Simulation summary

Task: estimate the DFT-r2SCAN result for the Ti-Co-Au compound Ti3Co2Au3 in P-62m, no. 189.
Answer: formation energy per atom -0.40 eV atom⁻¹

Q: What does DFT-r2SCAN give for Al3VC2P2 in P-3m1?
A: The density ρ is 3.794 g/cm^3, the mean distance to the closest neighbouring atom is 2.182 angstrom, the lattice parameter along the a axis is 3.111 angstrom and the ⟨dNN⟩ (Al site, 3-fold coordination) is 2.075 angstrom.

Task: estimate the DFT-HSE06 result for the Ca-Zn compound CaZn in Pnma, no. 62.
Answer: computed band-gap energy 0.00 eV

As measured, unstrained ZnSe (zincblende, F-43m) has a hole mass of 0.6 m_e (300 K).
Task: estimate the optB88-vdW result for 2H-zinc monoselenide (ε_[1-100] = -1.5%, uniaxial).
Answer: direction-averaged hole mass mh (harmonic mean) 0.246 mₑ, E(ε) − E(0) 1.148 meV/atom and uniaxial stress (tension positive) -1.061 GPa